First-principles data

## MnAs2F12, V_F^{0} center (site 5 of 6) in a sheet, 45-atom cell
r2SCAN meta-GGA results
remark: doubtful
electron affinity χ: 7.7 eV

## ullmannite-type IrSbSe (P213, #198), (001)-oriented surface, 9.3 Å film
DFT (PBEsol) results
electron affinity χ: 4.8 eV

## MgCd2S2Te (P3m1, #156), (11-20)-oriented surface, 8.5 Å film
DFT (PBEsol) results
electron affinity χ: 4.0 eV

## InAsS3, sheet
SCAN results
electron affinity χ: 4.8 eV